According to DFT-PBEsol, transport of a substitutional Cu atom with an accompanying vacancy on the Rh sublattice along the Σ3 (111)[1-10] symmetric tilt grain boundary of CsCl-prototype RhAl (remark: not checked against measurements) has a defect segregation energy, E_seg, from the RhAl bulk to the boundary (negative for attraction) of -1.01 eV.